When Au2HgSiSSe3 in Cm (in the Ag2HgSiSSe3 lattice) is calculated with DFT-PBEsol (remark: without LO-TO splitting), the maximum zone-center phonon frequency (no LO-TO splitting) is 462 1/cm.

When AuCu3O2 in P2 is calculated with HISS, the calculated E_gap is 2.5 eV.

We ran DFT-PBEsol on Cs2SiCl4Br2 in I4/mmm and found that its formation energy from the elements is -1.6 eV atom⁻¹.

We ran DFT-PBEsol on PdAu3Zn4 in P4/mmm and found that its lowest optical-branch frequency at the BZ center (negative for an imaginary mode) is 47.30 1/cm.